PBE gives Al2SbBi [Pm] (Pm order with 44% unlike pairs) (remark: doubtful: it includes the strain energy of another functional's geometry) a formation energy of 0.0 eV per atom. PET-OMat-S (machine-learned potential) predicts that Pb4BeS4Se [Cm] has a formation energy of -0.5 eV per atom. RPBE gives H2SiMoO6 [R-3] a calculated band gap of 1.3 eV. PBE+D3(BJ) gives AlB7P8 [Imm2] a formation energy of 0.2 eV per atom. PBE gives η2-AlCu (+1.2% biaxial strain in the (100) plane) a density of states within about 0.2 eV of the Fermi level of 0.220 states/eV per atom, an energy relative to the unstrained cell of 2.827 meV/atom and a mean in-plane stress, positive in tension of 2.455 GPa. PBE gives Si2CSn [Pmm2] (remark: without LO-TO splitting) a highest zone-center phonon of 724 cm⁻¹. SCAN predicts that TiSiC2 [P3m1] has a volume of 12 Å³ per atom. r2SCAN predicts that RuRh [R-3m] (-2.25% biaxial strain in the (11-20) plane) has a lattice constant c of 12.93 Å, a density of 12.79 g/cm³, a mean distance to the nearest neighbour of 2.631 Å, a shortest distance from Ru to its first shell of neighbours of 2.631 Å, a longest distance from Ru to its first shell of neighbours of 2.714 Å and a strain normal to the (11-20) plane of 1.450 %. mBJ predicts that Cu2CoSnS4 [Fmm2] (+1% uniaxial strain along [001]) has a magnetic moment of 0.0 μB per atom. PBEsol gives ordered Sc0.5Al0.5N [C2/m] (+3% shear strain between [010] and [100]) a calculated band gap of 0.7 eV. PBEsol predicts that Ti2TaVS8 [Cmm2] (+1.5% biaxial strain in the (100) plane) has a volume of 19 Å³ per atom. PBEsol gives MnPt3 [Pm-3m] (on the lattice of MnCo3) a magnetic moment of 0.0 μB per atom. Experiment gives unstrained MnPt3 (Cu3Au type, Pm-3m) a saturation moment per atom of 1.03 μB (77 K). PBEsol gives CaZn3O4 [Amm2] (remark: doubtful) a static dielectric constant of 9. PET-OMat-S+D3(BJ) (machine-learned potential) gives demicheleite-(Cl) (BiSCl) (+1.5% biaxial strain in the (001) plane) an energy relative to the unstrained cell of 1.165 meV/atom and a mean in-plane stress, positive in tension of 0.475 GPa. PET-MAD-S 1.6 (machine-learned potential) gives RuCoPtSi6 [Imm2] (+1.5% biaxial strain in the (100) plane) (remark: doubtful: it relaxed to a cell whose proportions differ from the given one's by over 8%) an energy relative to the unstrained cell of 2.936 meV/atom and a mean in-plane stress, positive in tension of 2.216 GPa. PBEsol predicts that Ba2NbPbO6 [P4/mmm] has a volume of 15 Å³ per atom.